[r²SCAN+rVV10 with HSE06 band edges] Zn2SnSe4 (I-4), Zn on Sn's site (remark: further charges may be stable): emission width at 300 K (electron capture at charge -1) = 0.32 eV
[r²SCAN with HSE06 band edges] YAgSe2 (P212121), interstitial Se (remark: further charges may be stable): emission width at 300 K (hole capture at charge -1) = 0.50 eV
[r²SCAN with HSE06 band edges] gallium orthovanadate (C2/m), Si(V) defect: emission width at 300 K (electron capture at charge 0) = 0.64 eV
[r²SCAN with HSE06 band edges] rhombohedral double perovskite Ba2BiSbO6, Sb(Bi) defect: emission width at 300 K (electron capture at charge +1) = 0.56 eV
[r²SCAN with HSE06 band edges] AuAsO4 (C2/c), F(O) defect, 8f lattice site located at 0.02, 0.23, 0.07: emission width at 300 K (hole capture at charge 0) = 0.59 eV
[r²SCAN with HSE06 band edges] alpha-calcium pentafluoroaluminate, V(F) defect, 8f lattice site located at 0.22, 0.02, 0.61: emission width at 300 K (hole capture at charge 0) = 0.98 eV
[r²SCAN with HSE06 band edges] pyrochlore yttrium digermanate, Mg(Y) defect (remark: further charges may be stable): emission width at 300 K (electron capture at charge 0) = 0.68 eV
[HSE06 hybrid DFT] cristobalite-like GeSe2 (I-42d), As on Ge's site: emission width at 300 K (electron capture at charge +1) = 0.40 eV
[r²SCAN with HSE06 band edges] MgScGaO4 (Imma), Li(Mg) defect (remark: further charges may be stable): emission width at 300 K (electron capture at charge 0) = 0.69 eV
[r²SCAN with HSE06 band edges] alpha-Sr3(PO4)2 (R-3m), Cl on O's site, site 6c at 0 0 0.33: emission width at 300 K (hole capture at charge -1) = 1.00 eV
[r²SCAN+rVV10 with HSE06 band edges] alpha-beryllium dichloride (Ibam), S(Cl) defect: emission width at 300 K (electron capture at charge 0) = 0.54 eV
[r²SCAN+rVV10 with HSE06 band edges] ZrSnS3 (Pnma), Sn on Zr's site: emission width at 300 K (hole capture at charge -1) = 0.34 eV
[r²SCAN with HSE06 band edges] dysprosium(III) oxide (Ia-3), N(O) defect: emission width at 300 K (electron capture at charge 0) = 0.62 eV
[r²SCAN with HSE06 band edges] MgHgO2 (R-3m), F(O) defect: emission width at 300 K (hole capture at charge 0) = 0.49 eV
[r²SCAN with HSE06 band edges] BaZnAsF (P4/nmm), Zn(Ba) defect: emission width at 300 K (hole capture at charge -1) = 0.33 eV
[r²SCAN with HSE06 band edges] Y3CuSiS7 (P63), Cr(Cu) defect (remark: further charges may be stable): emission width at 300 K (hole capture at charge +1) = 0.44 eV